Computed values

Q: What does r2SCAN meta-GGA give for ordered Mn5Ge1.5Si1.5 (P-62m)?
A: The number of electrons in occupied 3p states per Si atom is 3.2 and the barycentre of the filled part of the Si 3p band referenced to the Fermi energy is -4.17 eV.

Task: estimate the r2SCAN meta-GGA result for Ba2Zn5Ga3 (P-4m2).
Answer: number of electrons in occupied 4p states per Ga atom 2.7 and barycentre of the filled part of the Ga 4p band referenced to the Fermi energy -2.62 eV

Task: estimate the r2SCAN meta-GGA result for Nb3V2Si3 (P63/mcm).
Answer: number of electrons in occupied 4d states per Nb atom 4.4, barycentre of the filled part of the Nb 4d band referenced to the Fermi energy -2.37 eV, number of electrons in occupied 3d states per V atom 4.0, barycentre of the filled part of the V 3d band referenced to the Fermi energy -1.96 eV, number of electrons in occupied 3p states per Si atom 2.9 and barycentre of the filled part of the Si 3p band referenced to the Fermi energy -3.66 eV

Task: estimate the r2SCAN meta-GGA result for Sc3Pd4Ge4 (Immm).
Answer: number of electrons in occupied 4p states per Ge atom 3.1 and barycentre of the filled part of the Ge 4p band referenced to the Fermi energy -3.34 eV

Task: estimate the r2SCAN meta-GGA result for ScSb (Pm-3m).
Answer: number of electrons in occupied 3d states per Sc atom 1.8, barycentre of the filled part of the Sc 3d band referenced to the Fermi energy -1.95 eV, number of electrons in occupied 5s states per Sb atom 1.7, barycentre of the filled part of the Sb 5s band referenced to the Fermi energy -9.56 eV, number of electrons in occupied 5p states per Sb atom 3.8 and barycentre of the filled part of the Sb 5p band referenced to the Fermi energy -2.98 eV

Q: What does r2SCAN meta-GGA give for TaAuZn (P4/nmm)?
A: The number of electrons in occupied 5d states per Ta atom is 4.0, the barycentre of the filled part of the Ta 5d band referenced to the Fermi energy is -2.27 eV, the number of electrons in occupied 5d states per Au atom is 9.6, the barycentre of the filled part of the Au 5d band referenced to the Fermi energy is -5.46 eV, the number of electrons in occupied 3d states per Zn atom is 10 and the barycentre of the filled part of the Zn 3d band referenced to the Fermi energy is -8.02 eV.

Task: estimate the r2SCAN meta-GGA result for Ti2VIr2CuAl2 (P-4m2).
Answer: number of electrons in occupied 3d states per Cu atom 9.7, barycentre of the filled part of the Cu 3d band referenced to the Fermi energy -3.42 eV, number of electrons in occupied 3p states per Al atom 2.6 and barycentre of the filled part of the Al 3p band referenced to the Fermi energy -3.56 eV

Task: estimate the r2SCAN+rVV10 result for La6Os2PtBr3 (C2/m).
Answer: number of electrons in occupied 5d states per La atom 2.0, barycentre of the filled part of the La 5d band referenced to the Fermi energy -2.27 eV, number of electrons in occupied 4f states per La atom 0.2, barycentre of the filled part of the La 4f band referenced to the Fermi energy -2.00 eV, number of electrons in occupied 5d states per Os atom 7.1 and barycentre of the filled part of the Os 5d band referenced to the Fermi energy -1.87 eV

Task: estimate the r2SCAN+rVV10 result for RbTlSiTeSe2 (C2/m).
Answer: number of electrons in occupied 5s states per Te atom 1.8, centre of gravity of the occupied Te 5s states with respect to the top of the valence band -10.55 eV, number of electrons in occupied 5p states per Te atom 4.4, centre of gravity of the occupied Te 5p states with respect to the top of the valence band -2.14 eV, number of electrons in occupied 4p states per Se atom 4.7 and centre of gravity of the occupied Se 4p states with respect to the top of the valence band -1.88 eV

Task: estimate the r2SCAN+rVV10 result for C6H6AgNO4 (P21/c).
Answer: number of electrons in occupied 2p states per N atom 2.1, centre of gravity of the occupied N 2p states with respect to the top of the valence band -7.12 eV, number of electrons in occupied 1s states per H atom 0.5 and centre of gravity of the occupied H 1s states with respect to the top of the valence band -6.60 eV

Task: estimate the r2SCAN+rVV10 result for CuSnSb2 (I-42d).
Answer: number of electrons in occupied 3d states per Cu atom 9.7, barycentre of the filled part of the Cu 3d band referenced to the Fermi energy -3.02 eV, number of electrons in occupied 5s states per Sn atom 1.4, barycentre of the filled part of the Sn 5s band referenced to the Fermi energy -7.59 eV, number of electrons in occupied 5p states per Sn atom 2.4 and number of electrons in occupied 5s states per Sb atom 1.7

Q: What does r2SCAN meta-GGA give for Fe5CoIr6 (C2/m)?
A: The number of electrons in occupied 3d states per Fe atom is 6.5, the barycentre of the filled part of the Fe 3d band referenced to the Fermi energy is -3.63 eV, the number of electrons in occupied 3d states per Co atom is 7.5, the barycentre of the filled part of the Co 3d band referenced to the Fermi energy is -3.66 eV, the number of electrons in occupied 5d states per Ir atom is 8.1 and the barycentre of the filled part of the Ir 5d band referenced to the Fermi energy is -3.36 eV.

Task: estimate the r2SCAN+rVV10 result for C10H9BrCuNS (P-1).
Answer: number of electrons in occupied 2p states per C atom 2.8, centre of gravity of the occupied C 2p states with respect to the top of the valence band -5.68 eV, number of electrons in occupied 3p states per S atom 3.8, centre of gravity of the occupied S 3p states with respect to the top of the valence band -4.66 eV, number of electrons in occupied 4p states per Br atom 5.6 and centre of gravity of the occupied Br 4p states with respect to the top of the valence band -2.90 eV

Task: estimate the r2SCAN+rVV10 result for HgV4Te8 (F-43m).
Answer: number of electrons in occupied 5d states per Hg atom 9.9, barycentre of the filled part of the Hg 5d band referenced to the Fermi energy -7.54 eV, number of electrons in occupied 3d states per V atom 3.9, barycentre of the filled part of the V 3d band referenced to the Fermi energy -1.96 eV, number of electrons in occupied 5s states per Te atom 1.8 and barycentre of the filled part of the Te 5s band referenced to the Fermi energy -11.48 eV

Q: What does r2SCAN+U give for Mn2HfTaO8 (Cmmm)?
A: The number of electrons in occupied 2p states per O atom is 4.9 and the barycentre of the filled part of the O 2p band referenced to the Fermi energy is -4.00 eV.

Q: What does r2SCAN+U give for CdNiRhF6 (P-31c)?
A: The number of electrons in occupied 4d states per Cd atom is 10, the centre of gravity of the occupied Cd 4d states with respect to the top of the valence band is -8.04 eV, the number of electrons in occupied 3d states per Ni atom is 8.1, the centre of gravity of the occupied Ni 3d states with respect to the top of the valence band is -4.09 eV, the number of electrons in occupied 4d states per Rh atom is 7.5 and the centre of gravity of the occupied Rh 4d states with respect to the top of the valence band is -1.38 eV.

Task: estimate the r2SCAN+rVV10 result for Ni2(m-dobdc) (C8H2Ni2O6).
Answer: number of electrons in occupied 2p states per O atom 4.8 and centre of gravity of the occupied O 2p states with respect to the top of the valence band -4.52 eV

Q: What does r2SCAN meta-GGA give for Nb2Rh2SnGe (Pm)?
A: The number of electrons in occupied 4d states per Nb atom is 4.1, the centre of gravity of the occupied Nb 4d states with respect to the top of the valence band is -2.03 eV, the number of electrons in occupied 4d states per Rh atom is 8.2, the centre of gravity of the occupied Rh 4d states with respect to the top of the valence band is -3.01 eV, the number of electrons in occupied 5s states per Sn atom is 1.3 and the centre of gravity of the occupied Sn 5s states with respect to the top of the valence band is -7.71 eV.

Q: What does r2SCAN+rVV10 give for KTl2VS4 (Pmn21)?
A: The number of electrons in occupied 3p states per K atom is 6.0, the centre of gravity of the occupied K 3p states with respect to the top of the valence band is -13.30 eV, the number of electrons in occupied 6s states per Tl atom is 1.8, the centre of gravity of the occupied Tl 6s states with respect to the top of the valence band is -4.39 eV, the number of electrons in occupied 6p states per Tl atom is 1.0 and the number of electrons in occupied 3d states per V atom is 3.7.

Q: What does r2SCAN meta-GGA give for K2Os(NO)(NO2)2Cl3 (P21/m)?
A: The number of electrons in occupied 3p states per K atom is 6.0, the centre of gravity of the occupied K 3p states with respect to the top of the valence band is -11.68 eV, the number of electrons in occupied 5d states per Os atom is 6.0, the centre of gravity of the occupied Os 5d states with respect to the top of the valence band is -2.61 eV, the number of electrons in occupied 2p states per N atom is 2.6 and the centre of gravity of the occupied N 2p states with respect to the top of the valence band is -7.46 eV.

Task: estimate the r2SCAN meta-GGA result for V6CrSi (Amm2).
Answer: number of electrons in occupied 3d states per V atom 4.0, barycentre of the filled part of the V 3d band referenced to the Fermi energy -1.46 eV, number of electrons in occupied 3d states per Cr atom 5.2, barycentre of the filled part of the Cr 3d band referenced to the Fermi energy -1.55 eV, number of electrons in occupied 3p states per Si atom 3.2 and barycentre of the filled part of the Si 3p band referenced to the Fermi energy -3.71 eV

Task: estimate the r2SCAN meta-GGA result for RbLiTlF5 (C2/c).
Answer: number of electrons in occupied 2p states per F atom 5.7 and centre of gravity of the occupied F 2p states with respect to the top of the valence band -1.12 eV

Q: What does r2SCAN meta-GGA give for ScMnC (C2/m)?
A: The number of electrons in occupied 3d states per Sc atom is 1.9, the barycentre of the filled part of the Sc 3d band referenced to the Fermi energy is -2.51 eV, the number of electrons in occupied 3d states per Mn atom is 5.7, the barycentre of the filled part of the Mn 3d band referenced to the Fermi energy is -2.68 eV, the number of electrons in occupied 2p states per C atom is 3.5 and the barycentre of the filled part of the C 2p band referenced to the Fermi energy is -3.92 eV.

Q: What does r2SCAN meta-GGA give for La2Cu2AsO2Te (P4mm)?
A: The number of electrons in occupied 5s states per Te atom is 1.8, the barycentre of the filled part of the Te 5s band referenced to the Fermi energy is -11.51 eV, the number of electrons in occupied 5p states per Te atom is 4.7 and the barycentre of the filled part of the Te 5p band referenced to the Fermi energy is -3.04 eV.

Q: What does r2SCAN meta-GGA give for Sr2Pd4AgIn3 (P-4m2)?
A: The number of electrons in occupied 5p states per In atom is 2.2 and the barycentre of the filled part of the In 5p band referenced to the Fermi energy is -2.45 eV.

Task: estimate the r2SCAN+rVV10 result for beta-MgCl2 (P-3m1).
Answer: number of electrons in occupied 3p states per Cl atom 5.7 and centre of gravity of the occupied Cl 3p states with respect to the top of the valence band -1.53 eV

Q: What does r2SCAN+rVV10 give for KSrHgSb (F-43m)?
A: The number of electrons in occupied 5p states per Sb atom is 4.8 and the centre of gravity of the occupied Sb 5p states with respect to the top of the valence band is -0.97 eV.

Task: estimate the r2SCAN meta-GGA result for Bi2SF4 (P42/mnm).
Answer: number of electrons in occupied 2p states per F atom 5.6 and centre of gravity of the occupied F 2p states with respect to the top of the valence band -3.99 eV

Task: estimate the r2SCAN+rVV10 result for NaYAt4 (P2/m).
Answer: number of electrons in occupied 4d states per Y atom 1.8, centre of gravity of the occupied Y 4d states with respect to the top of the valence band -2.08 eV, number of electrons in occupied 6p states per At atom 5.4 and centre of gravity of the occupied At 6p states with respect to the top of the valence band -1.49 eV

Task: estimate the r2SCAN meta-GGA result for ScPt5Zn4 (P4/mmm).
Answer: number of electrons in occupied 3d states per Sc atom 1.9, barycentre of the filled part of the Sc 3d band referenced to the Fermi energy -3.10 eV, number of electrons in occupied 5d states per Pt atom 9.2, barycentre of the filled part of the Pt 5d band referenced to the Fermi energy -3.65 eV, number of electrons in occupied 3d states per Zn atom 10 and barycentre of the filled part of the Zn 3d band referenced to the Fermi energy -7.53 eV

Task: estimate the r2SCAN+rVV10 result for Sr3SnN (Pm-3m).
Answer: number of electrons in occupied 5s states per Sn atom 1.7, barycentre of the filled part of the Sn 5s band referenced to the Fermi energy -6.19 eV, number of electrons in occupied 5p states per Sn atom 4.0, barycentre of the filled part of the Sn 5p band referenced to the Fermi energy -0.62 eV, number of electrons in occupied 2p states per N atom 4.8 and barycentre of the filled part of the N 2p band referenced to the Fermi energy -0.88 eV

Q: What does r2SCAN meta-GGA give for MgGa6Al3 (P21/m)?
A: The number of electrons in occupied 4s states per Ga atom is 1.2, the barycentre of the filled part of the Ga 4s band referenced to the Fermi energy is -5.56 eV, the number of electrons in occupied 4p states per Ga atom is 2.1, the barycentre of the filled part of the Ga 4p band referenced to the Fermi energy is -4.20 eV, the number of electrons in occupied 3p states per Al atom is 1.8 and the barycentre of the filled part of the Al 3p band referenced to the Fermi energy is -4.97 eV.